Simulation summary

Crystal & Space group & System & Theory & Result \\
\hline
BaF$_{5}$Sb & Pbcm & - & r2SCAN meta-GGA & bulk over shear modulus 1.68; longitudinal sound speed 3.35 km/s; transverse sound speed 1.93 km/s; mean sound speed 2.14 km/s; Debye temperature 246 K; minimum lattice thermal conductivity 0.59 W/(m K) \\
BiGaPd$_{2}$Zr$_{2}$ & I$\bar{4}$2d & - & r2SCAN meta-GGA & hole mass (in the ab plane) 0.93 m_e; hole mass (along c) 0.98 m_e \\
Ni3Co2Se8 & C2/m & - & HSE06 hybrid DFT & sizes of the largest moments within atomic spheres (Ni) 1.23 μB; sizes of the largest moments within atomic spheres (Co) 0.28 μB; sizes of the largest moments within atomic spheres (Se) 0.15 μB \\
AuPdScZn & F$\bar{4}$3m & Mössbauer hyperfine parameters of 197Au & r2SCAN meta-GGA & quadrupole splitting (Au) 0.00 mm/s \\
AgMgZr$_{2}$ & P4mm & - & r2SCAN meta-GGA & unscreened plasma energy of free electrons 3.99 eV; lowest plasmon 12.88 eV; plasmonic quality −ε1/ε2 at 633 nm 0.35; sunlight absorbed by an opaque piece 39 %; daylight through a 10 nm film 21 %; width of hyperbolic range 0.00 eV \\
Al$_{2}$Bi$_{2}$CaO$_{7}$ & R32 & - & r2SCAN meta-GGA & shear modulus 27.0 GPa; Young's modulus 71.3 GPa; Poisson ratio 0.32; density 5.54 g/cm³; hydrostatic bulk modulus 63.8 GPa; universal anisotropy index 0.91 \\
Bi$_{6}$Ca$_{4}$O$_{13}$ & Amm2 & - & r2SCAN meta-GGA & distance to the next valence band 0.24 eV \\
Mg$_{2}$NiRuSb$_{2}$ & Ibam & - & r2SCAN meta-GGA & quadrupole coupling size (Ni) 5.39 MHz; highest NQR line (Ni) 3.02 MHz; field gradient Vzz (Ru) 2.97 ×10²¹ V/m²; field gradient's asymmetry (Ru) 0.87; quadrupole coupling size (Ru) 33.1 MHz; highest NQR line (Ru) 8.93 MHz \\
ClEuHO & P6$_{3}$mc & - & r2SCAN meta-GGA & mean Bader charge (Eu) 1.61 e; mean Bader charge (O) -1.35 e; mean Bader charge (H) 0.56 e; mean Bader charge (Cl) -0.82 e \\
NaO$_{8}$SbV$_{2}$ & C2/m & - & r2SCAN meta-GGA & mean Bader basin volume (Na) 8.8 Å³; mean Bader basin volume (V) 7.7 Å³; mean Bader basin volume (Sb) 8.7 Å³; mean Bader basin volume (O) 16.8 Å³ \\
orthorhombic barium bromide & Pnma & - & r2SCAN + spin-orbit coupling & valence spin splitting 0.00 meV; valence spin splitting coefficient α 0.00 eV Å; conduction spin splitting 0.00 meV; conduction spin splitting coefficient α 0.00 eV Å \\
B$_{6}$Er$_{2}$Ni$_{21}$ & Fm$\bar{3}$m & - & r2SCAN meta-GGA & field gradient Vzz (Er) 0.00 ×10²¹ V/m²; field gradient Vzz (B) 0.21 ×10²¹ V/m²; field gradient's asymmetry (B) 0.00; quadrupole coupling size (B) 0.207 MHz; highest NQR line (B) 0.104 MHz \\